Task: estimate the r2SCAN meta-GGA result for CdBeTe2 (space group Pmn21).
Answer: r2SCAN gap without the coupling 1.93 eV

Q: What does r²SCAN+rVV10 give for KNa3Ag2Sb2 (space group No. 6)?
A: The volume is 27.8 Å³ per atom.

Q: What does r2SCAN meta-GGA give for La2ReO5 (space group No. 87)?
A: The bulk over shear modulus is 2.37, the longitudinal sound speed is 5.49 km/s, the transverse sound speed is 2.85 km/s, the mean sound speed is 3.19 km/s, the Debye temperature is 384 K and the minimum lattice thermal conductivity is 1.0 W/(m K).

Task: estimate the HSE06 hybrid DFT result for SiCl2 (space group No. 62).
Answer: theoretical band gap 2.77 eV